Relaxed structures from a DFT study of the gas-phase ligand exchange Ti(CH3)2Cp2 + BH3 → TiH(CH3)Cp2 + BH2CH3

They can include metastable forms and fragments. Learned potentials proposed many of the starting structures.

The products' complex (1 B, 12 C, 19 H and 1 Ti atoms, singlet), relaxed in ωB97X-D3(BJ):
33
pbc="F F F"
Ti -0.146 0.197 -0.222
C 1.627 -1.675 2.342
H 1.702 -1.374 3.402
H 0.787 -2.386 2.274
H 2.55 -2.24 2.122
C -1.51 1.253 1.144
H -2.376 1.677 0.611
H -1.887 0.566 1.916
H -0.989 2.074 1.658
C -0.506 -1.652 -1.645
H 0.111 -1.816 -2.526
C -0.269 -2.187 -0.361
H 0.584 -2.798 -0.071
C -1.295 -1.736 0.5
H -1.369 -1.933 1.568
C -2.206 -0.967 -0.27
H -3.121 -0.506 0.095
C -1.717 -0.905 -1.59
H -2.196 -0.399 -2.426
C 0.823 0.962 -2.239
H 0.99 0.289 -3.077
C -0.356 1.724 -1.997
H -1.247 1.749 -2.621
C -0.145 2.488 -0.829
H -0.849 3.193 -0.395
C 1.137 2.171 -0.322
H 1.579 2.553 0.596
C 1.745 1.251 -1.214
H 2.734 0.814 -1.098
B 1.515 -0.376 1.411
H 0.417 0.243 1.565
H 1.46 -0.67 0.164
H 2.425 0.414 1.537
